[r²SCAN+rVV10] amorphous hafnium strontium oxide (Sr/(Hf+Sr) = 0.25) (remark: a learned potential made the glass): site-averaged Hf Born charge = 4.74 e, site-averaged O Born charge = -2.40 e, site-averaged Sr Born charge = 2.62 e
[r²SCAN+rVV10] amorphous Si78Al22 oxynitride with 55% N (remark: a learned potential made the glass): site-averaged Al Born charge = 2.77 e, site-averaged N Born charge = -2.26 e, site-averaged O Born charge = -1.91 e, site-averaged Si Born charge = 3.22 e